| Formula | Space group | System | Theory | Remark | Result |
|---|---|---|---|---|---|
| (101)-oriented alpha-cristobalite SiO2 with 4.9 Q3 Si-OH surface sites per nm² | - | band of the O-H stretch of OH bonded to Si (one mode per cell) at the reacting site after the step O-HfCl3* + H2O2 → O-HfCl2(OOH)* + HCl (earlier: HfCl4 binds at O-H and loses Cl as HCl), 1.6 nm² supercell | HSE06-D3(BJ) | such values missed their lab check in r2SCAN+rVV10; the product may have lower forms | harmonic wavenumber 3866 cm-1 |
| zinc-blende GaAs | F-43m | Mg on Ga's site next to O on As's site, charge 0, Cs symmetry, local vibrational mode: the 4th highest of 4 | r²SCAN | may lie within the host's longitudinal optical band | harmonic wavenumber 292 cm-1; harmonic wavenumber (¹⁸O in place of ¹⁶O at the defect's O) 291 cm-1 |
| aminated monoclinic HfO2(001), with 3.8 bridging NH2 and 3.8 bridging OH per nm² | - | band of the antisymmetric N-H stretch of weakly hydrogen-bonded NH2 bonded to two Hf (2 modes per cell) at the reacting site after the step N-H* + HfCl4 → N-HfCl3* + HCl, 1.1 nm² cell | r2SCAN+rVV10 | such values missed their lab check in r2SCAN+rVV10; the product may have lower forms | harmonic wavenumber (intensity-weighted mean) 3525 cm-1; harmonic wavenumber with D in place of H 2592 cm-1 |
| hydroxylated α-Al2O3(0001) surface with 15.3 bridging OH groups per nm² | - | band of the O-H stretch of hydrogen-bonded OH bonded to two Al (the lower in wavenumber of 2 such; one mode per cell) at the reacting site before the step O-SiMe3* + Al2Me6 → O-Al2Me5* + SiMe4 (earlier: SiMe3(NMe2) binds at O-H and loses NMe2 as HNMe2), 1.4 nm² supercell | PBEsol | such values missed their lab check in r2SCAN+rVV10 | harmonic wavenumber 3423 cm-1 |
| zircon-type HfSiO4 | - | complex of a Hf vacancy defect and F on the O site, charge -1, C1 symmetry, local vibrational mode: the highest of 3 found about its light atoms, mainly a stretch of Si-F, in a phonon gap | HSE06 at r2SCAN's lattice | its lab check passed, but had no case like this | harmonic wavenumber 843 cm-1 |
| uncovered (111) face of aluminum | - | band of the antisymmetric N-C stretch of CH3 bonded to N (mixed with the rock of CH3 bonded to N; the higher in wavenumber of 2 such; 4 modes per cell) at the reacting site after the step Hf(NMe2)4 → Hf(NMe2)3* + NMe2*, 1.1 nm² supercell | rev-vdW-DF2 | such values missed their lab check in r2SCAN+rVV10; the product may have lower forms | harmonic wavenumber (intensity-weighted mean) 1132 cm-1 |
| a-InGaZnO4 terminated by OH at an areal density of 6.9 nm⁻² | - | band of the Al-O stretch of O bonded to Al, Ga and In (mixed with the In-O stretch of O bonded to Al, Ga and In; one mode per cell) at the reacting site after the step O-AlMe(OiPr)* + H2O → O-Al(OH)(OiPr)* + CH4 (earlier: AlMe2(OiPr) monomer binds at O-H and loses Me as CH4), 1.2 nm² supercell | rev-vdW-DF2 | such values missed their lab check in r2SCAN+rVV10; one small patch, and a learned potential made the glass; the product may have lower forms | harmonic wavenumber 727 cm-1 |
| wurtzite GaN | - | complex of the N self-interstitial and Al on the Ga site, charge +3, C3v symmetry, local vibrational mode: the highest of 6, mainly a stretch of N-N | r²SCAN | - | harmonic wavenumber 2143 cm-1; harmonic wavenumber (72-site cell, one k-point) 2160 cm-1; harmonic wavenumber (¹⁵N in place of ¹⁴N at the defect's N) 2106 cm-1; harmonic wavenumber (¹⁵N in place of ¹⁴N at an N 1.12 Å from the defect's N) 2108 cm-1 |
| H-terminated Si(100)-(2×1) (one H per dimer atom) | - | band of the bend of CH bonded to two C (mixed with the C-C stretch of CH bonded to two C; the highest in wavenumber of 9 such; one mode per cell) at the reacting site after the step Si-H* + SiPh(OMe)3 → Si-SiPh(OMe)2* + MeOH, 1.2 nm² supercell | r2SCAN+rVV10 | the product may have lower forms | harmonic wavenumber 1511 cm-1; harmonic wavenumber with D in place of H 1375 cm-1 |
| molybdenite (MoS2) | P63/mmc | complex of C on the S site and C on the S site, 2H polytype, at the measured lattice, charge -1, D3h symmetry, local vibrational mode: the 5th highest of 5, mostly of atoms other than the defect's C and C, in a phonon gap | r²SCAN | its lab check passed, but had no case like this | harmonic wavenumber 261 cm-1; harmonic wavenumber (¹³C in place of ¹²C at both of the defect's C) 261 cm-1 |
| NH2/NH-terminated β-Si3N4(0001) (6.0 NH2 nm⁻², 6.0 NH nm⁻²) | - | band of the antisymmetric C-H stretch of CH3 bonded to O (4 modes per cell) at the reacting site after the step N-H* + SiPh(OMe)3 → N-SiPh(OMe)2* + MeOH, 1.5 nm² supercell | rev-vdW-DF2 | such values missed their lab check in r2SCAN+rVV10; the product may have lower forms | harmonic wavenumber (intensity-weighted mean) 2983 cm-1 |
| fully OH-covered Si-face 4H-SiC(0001) surface (one OH on each surface Si) | - | band of the torsion of OH bonded to Si (mixed with the motion of the slab's own bonds; 3 modes per cell) at the reacting site before the step O-H* + HfCl4 → O-HfCl3* + HCl, 1.0 nm² supercell | rev-vdW-DF2 | an idealized termination; less sure, as it couples to atoms that were held | harmonic wavenumber (intensity-weighted mean) 613 cm-1 |